Simulation summary

Crystal, Symmetry, expt., Method, Remark, Energy of formation [eV per atom]
Co3NiCu4, No. 42, -, PET-OMat-S (machine-learned potential), -, 0.15
ZnCPN, No. 43, -, OFR2, doubtful: it includes the strain energy of another functional's geometry, 0.19
zirconium chloride (ZrCl4), No. 13, "formation enthalpy = -980.5 kJ/mol (single crystal, 298 K)", LDA, doubtful: it includes the strain energy of another functional's geometry, -2.03
Sn2Ge3C, Imm2, -, PBEsol, -, 0.41
Mg2Ge3O8, No. 12, -, HSE06, -, -2.11
ordered Rb0.5K0.5CO, No. 63, -, HSE06, -, -0.85
Rh3Cu4, No. 139, -, SG4, doubtful: it includes the strain energy of another functional's geometry, 0.06
CSnPb2, No. 31, -, PET-OMat-S (machine-learned potential), -, 0.79
Cu2WO4, P-1, -, PBEsol, -, -1.37
ordered ScIn2Te2.5S1.5, No. 6, -, r²SCAN+D3(BJ), -, -0.88
Ba3Zn2Pb4, No. 12, -, HSE06, -, -0.52
K2Li2PbO4, No. 12, -, vdW-DF-cx, doubtful: it includes the strain energy of another functional's geometry, -1.67
uranous-uranic oxide (U3O8), No. 65, "U3O8 (Amm2): formation enthalpy = -854.4 kcal/mol (298 K, combustion calorimetry)", SevenNet-l3i5 (machine-learned potential), -, -3.19
Pd6Au5Al, Immm, -, r²SCAN, -, -0.30
AgF2H, R-3m, -, revTPSS, doubtful: it includes the strain energy of another functional's geometry, -1.10
CsInBr2, No. 15, -, r²SCAN, doubtful: it includes the strain energy of another functional's geometry, -1.47